First-principles data

According to PBE0-D3(BJ)/SMD//B3LYP-D4, the aqueous cleavage of the Si-O bond of SiF3-OSi(OH)2F (a cluster model of SiO2) by HF (3 further explicit waters, etchant at 1 mol/L, associative path) (remark: this method missed its lab check) has a ΔG of the reactant complex vs. separated reactants (25 °C) of 14.6 kJ mol⁻¹, a free energy of TS1 (Si–F formation with H transfer) relative to the isolated reactants at 25 °C of 21.4 kJ mol⁻¹, a free energy of intermediate 1 (adduct) at 25 °C with respect to the separated reactants of -6.7 kJ mol⁻¹, a free energy of the second transition state (Si–O bond formation and hydrogen transfer) with respect to the isolated reactants at 25 °C of 18.8 kJ mol⁻¹, a relative free energy at 25 °C of the adduct formed as the second intermediate, with the sum of the isolated reactants set to zero of 12.1 kJ mol⁻¹ and a Gibbs free energy of the third intermediate (adduct) relative to the separated reactants at 25 °C of 6.3 kJ mol⁻¹.
At the r2SCAN+rVV10//rev-vdW-DF2 level, *CH3NC(CH3)NC + *O → *CH2NC(CH3)NC + *OH on Ru(0001) (remark: the same calculation in rev-vdW-DF2 missed its lab check) shows a ΔE‡ from the separately adsorbed reactants of 1.42 eV.